DD-RSH-CAM with spin-orbit coupling gives tetragonal silver zinc aluminum selenide (AgZn2AlSe4) in I-4 a calculated excess of the smallest direct bandgap over the fundamental bandgap at the DD-RSH-CAM level of 0.00 eV.

DFT-LDA predicts that hexagonal magnesium tantalum nitride (MgTa2N3) in P63/mcm has a shear modulus of 227 GPa and a Young modulus of 547 GPa.

HSE06+D3 gives MgGa2Te4 in P-3m1 a net magnetization of 0.00 Bohr magnetons per atom.

r2SCAN+rVV10 gives monoclinic tantalum rhenium oxide (TaReO6) in P21/m a bulk modulus B of 52 GPa.

r2SCAN meta-GGA gives trigonal La9Co2In3 intermetallic in P-3m1 an average vacancy-set energy of 1.20 eV.

r2SCAN meta-GGA gives the (10-2) surface of triclinic palladium copper silicide (Pd4Cu5Si) in P-1 a γ_surf of 1.51 J/m^2.

r2SCAN+U predicts that cubic yttrium copper chromium oxide (YCu3Cr4O12) in Im-3 has a shear modulus of 124 GPa and a Young modulus of 316 GPa.

the study of a defect (r2SCAN, against HSE06's band edges, with one trapped carrier's self-interaction removed) predicts that interstitial Mg in In2WO6 in P212121 has a mid-gap defect formation energy in the most favourable chemical-potential limit of -0.42 eV and a formation energy of the interstitial with the Fermi level at midgap, referenced to the pure element of -4.81 eV.